Simulation summary

[DFT (PBEsol)] Ga1 Te2 Tl1 (space group P4/mmm, tetragonal): electronic density of states near the Fermi level (within about 0.2 eV) = 0.579 states/eV per atom, average Fermi velocity = 5.066 10⁵ m/s
[DFT (PBEsol)] Li1 O2 V1 (space group R-3m, rhombohedral), under uniaxial strain of -3% in the [0001] direction: electronic density of states near the Fermi level (within about 0.2 eV) = 0.513 states/eV per atom, average Fermi velocity = 2.839 10⁵ m/s, elastic strain energy = 6.092 meV/atom, axial stress under uniaxial loading (tensile positive) = -7.621 GPa
[r2SCAN meta-GGA] Co3 Ir1 (space group Pmm2, orthorhombic): electronic density of states near the Fermi level (within about 0.2 eV) = 0.814 states/eV per atom, spin polarisation in the vicinity of the Fermi level = -43.28 %, maximum site-projected spin moment = 2.070 μB
[WC] C1 Nb1 (space group P63/mmc, hexagonal): electronic density of states near the Fermi level (within about 0.2 eV) = 0.468 states/eV per atom, average Fermi velocity = 5.754 10⁵ m/s
[DFT-LDA] Ir1 Pt1 Si2 (space group P21/m, monoclinic), +2% (010) biaxial strain: electronic density of states near the Fermi level (within about 0.2 eV) = 0.200 states/eV per atom, elastic strain energy = 12.40 meV/atom, average in-plane stress (tensile positive) = 6.236 GPa
[r2SCAN meta-GGA] Mo1 Ta1 (space group R-3m, rhombohedral): electronic density of states near the Fermi level (within about 0.2 eV) = 0.763 states/eV per atom
[LDA (VWN)] MnP-type PtGe (space group Pnma): electronic density of states near the Fermi level (within about 0.2 eV) = 0.274 states/eV per atom
[r2SCAN meta-GGA] C1 Hf3 N3 W1 (space group P4mm, tetragonal) (remark: doubtful): electronic density of states near the Fermi level (within about 0.2 eV) = 0.370 states/eV per atom